## SrHfP2 [R3m], (11-20) surface, 5.7 Å film
r2SCAN meta-GGA results
calculated smallest direct gap: 0.282 eV

## RbMg4P2As [P4/mmm]
HSE06 hybrid DFT results
calculated widest gap near the Fermi level: 1.802 eV
calculated gap between filled and empty levels: 1.802 eV

## CuVO3 [Cm]
vdW-DF2 results
remark: doubtful: it includes the strain energy of another functional's geometry
formation energy: -2.0 eV per atom

## Mn2AgAuCu2Al2 [P-4m2]
DFT (PBEsol) results
density: 8.769 g/cm³
mean distance to the nearest neighbour: 2.634 Å
mean distance from Au to its 8 nearest neighbours: 2.637 Å
mean distance from Ag to its 8 nearest neighbours: 2.636 Å

## RuPdAs [F-43m], substitutional germanium impurity at the arsenic site, substitution level 1/16
HSE06 hybrid DFT results
density of states within about 0.4 eV of the Fermi level: 0.371 states/eV per atom

## HfTi3Ga2 (010) surface [Pmc21], 8.3 Å thick layer
DFT (PBEsol) results
density of states within about 0.2 eV of the Fermi level: 1.570 states/eV per atom

## Mg6Pd2Cu (11-20) surface [P-3m1], 6.9 Å thick layer
HSE06 hybrid DFT results
work function: 3.9 eV

## Co3Ni [P63/mmc]
r2SCAN meta-GGA results
lattice constant a: 4.949 Å
lattice constant c: 3.997 Å

## ZrS3 [P21/m]
HSE06 hybrid DFT results
calculated widest gap near the Fermi level: 1.980 eV
calculated gap between filled and empty levels: 1.980 eV
expt.: optical gap = 2.2 eV (ZrSe3 type, optical absorption)

## IrPTe [P213], (001) surface, 6.0 Å film
DFT-LDA results
electron affinity: 4.7 eV

## Pt5Se7Te3 [P1], substitutional phosphorus impurity at the tellurium site (site 3 of 3), substitution level 1/6
r2SCAN+D3(BJ) results
substitution energy: 0.2 eV

## Ag2MoBr6, neutral Ag vacancy in a sheet, 36-atom cell
r2SCAN meta-GGA results
density of states within about 0.4 eV of the Fermi level: 0.594 states/eV per atom
spin polarisation near the Fermi level: 65.17 %
net spin moment of the cell: 7 μB
largest spin moment on one atom: 2.133 μB

## tantalum triselenide [P21/m], sheet, 1 monolayer
r2SCAN+D3(BJ) results
density of states within about 0.2 eV of the Fermi level: 0.115 states/eV per atom

## Ga2Ge2TeS [P2/m]
PET-OMat-S+D3(BJ) (machine-learned potential) results
shear modulus (Hill average): 25.16 GPa
Young's modulus (Hill average): 62.07 GPa
highest zone-centre vibration of the computed cell: 301.6 cm⁻¹
Poisson's ratio (Hill average): 0.233

## Sn2GeSiO8 [Imm2], substitutional lead impurity at the tin site (site 2 of 2), substitution level 1/8
r2SCAN+rVV10 results
calculated widest gap near the Fermi level: 2.273 eV
calculated gap between filled and empty levels: 2.273 eV

## TaMoS4 [R3m], Sb substituting for Ta, 1 in 4
PET-OMat-S (machine-learned potential) results
remark: doubtful: it includes the strain energy of another functional's geometry
substitution energy: 5.0 eV